Compound & System & Method & Remark & Smallest-magnitude principal value of the ²⁷Al hyperfine tensor [MHz] & Principal ²⁷Al hyperfine coupling of second-largest magnitude [MHz] & Aluminum-27 A-tensor principal value with the largest magnitude [MHz] \\
\hline
w-AlN & defect pair of a Be atom occupying an Al lattice site and a Ti atom occupying an Al lattice site, charge +1, spin 1/2, about Cs symmetry, nucleus: Al with 4 N at 1.87 to 1.90 Å, 1.89 Å from the atom with the most spin, mean of 2 alike & HSE06 & the isotropic part lacks core polarization & -25.2 & -28.0 & -28.8 \\